* Ca1 N3 O3 Ta2 Y1 (space group R3, no. 146): DFT-HSE06 formation enthalpy -2.26 eV atom⁻¹
* Ca2V2O7 (space group Pnma): r2SCAN+U formation enthalpy -2.90 eV atom⁻¹ [measured: Ca2V2O7 (P-1): formation enthalpy = -3088.6 kJ/mol (298 K)]
* Mg3Be2P2S2 (space group P-3m1): HSE06+D3 formation enthalpy -1.07 eV atom⁻¹
* B2 Cr1 P4 (space group P63/mmc, no. 194): DFT-HSE06 formation enthalpy -0.27 eV atom⁻¹
* Al4 Sb2 Sn1 Te1 (space group I-4, no. 82): r2SCAN+rVV10 formation enthalpy -0.18 eV atom⁻¹
* Ac2 Mg1 O4 (space group I4/mmm, no. 139): DFT-r2SCAN formation enthalpy -3.41 eV atom⁻¹
* C9 Mo5 Sc4 (space group P63/mmc, no. 194): DFT-r2SCAN formation enthalpy -0.42 eV atom⁻¹
* Mn2 Na1 O12 Pb2 V3 (space group I-42d, no. 122): r2SCAN+U formation enthalpy -2.21 eV atom⁻¹
* Au1 Li1 Sb1 (space group P63/mmc, no. 194): DFT-PBEsol formation enthalpy -0.37 eV atom⁻¹
* F4 Nb1 (space group I4/mmm, no. 139): r2SCAN+rVV10 formation enthalpy -3.25 eV atom⁻¹
* Ar2 Cr1 F10 (space group R-3m, no. 166): r2SCAN+rVV10 formation enthalpy -1.03 eV atom⁻¹
* Bi1 O1 Sc2 (space group P4/nmm, no. 129): DFT-r2SCAN formation enthalpy -2.00 eV atom⁻¹
* Bi1 P1 Pb2 Sn2 Te4 (space group Cm, no. 8): DFT-r2SCAN formation enthalpy -0.26 eV atom⁻¹
* Ca1 Ge2 Tc2 (space group Imma, no. 74): DFT-r2SCAN formation enthalpy -0.38 eV atom⁻¹
* Cu1 Ge1 Ru5 V3 (space group Cm, no. 8): DFT-r2SCAN formation enthalpy -0.32 eV atom⁻¹
* Sc6C2O2N (space group C2/m): DFT-PBEsol formation enthalpy -1.86 eV atom⁻¹
* Be2 N3 Ta1 (space group Cc, no. 9): DFT-r2SCAN formation enthalpy -1.21 eV atom⁻¹
* Nb1 O6 V2 (space group Pc, no. 7): r2SCAN+U formation enthalpy -2.70 eV atom⁻¹
* Al2 N1 Si1 Zr5 (space group C2/m, no. 12): DFT-r2SCAN formation enthalpy -0.92 eV atom⁻¹
* TlTiVO5 (space group P212121): r2SCAN+U formation enthalpy -2.45 eV atom⁻¹
* N3 Ti1 (space group P4/nmm, no. 129): DFT-r2SCAN formation enthalpy -0.85 eV atom⁻¹
* Al3 Re5 (space group P4/nmm, no. 129): DFT-r2SCAN formation enthalpy -0.31 eV atom⁻¹
* ordered In0.5Al0.5F3 (space group R-3, no. 148): DFT-r2SCAN formation enthalpy -3.34 eV atom⁻¹
* CrVO4-type TiSiO4: DFT-r2SCAN formation enthalpy -3.04 eV atom⁻¹